Calculated properties

We ran r2SCAN+rVV10 on CaMg2Bi2(0001)/tetragonal BaTiO3(110), lattice match 3 and found that its work per unit area to separate the interface into two free surfaces is 1.10 J/m^2, its smallest cross-interface atomic separation is 1.92 Å and its interface dipole barrier is -0.128 eV.
We ran r2SCAN+rVV10 with HSE06 band edges on NbBO4(110)/TlI(010) and found that its valence band offset ΔEv (positive if lower in TlI) is -3.74 eV and its conduction band offset ΔEc (positive if lower in TlI) is -1.68 eV.
When Rh(110)/InBr(110) is calculated with r2SCAN+rVV10, the smallest cross-interface atomic separation is 2.57 Å and the interface dipole barrier is -0.125 eV.
When P63/mmc K3P(0001) on P4/nmm BaHI(001) is calculated with r2SCAN+rVV10, the work per unit area to separate the interface into two free surfaces is 0.195 J/m^2, the smallest cross-interface atomic separation is 3.58 Å and the interface dipole barrier is -0.818 eV.